Computed values

According to PBEsol, the (110) surface of rock-salt InN in Fm-3m (21.4 Å film) has a surface energy γ of 1.7 J/m².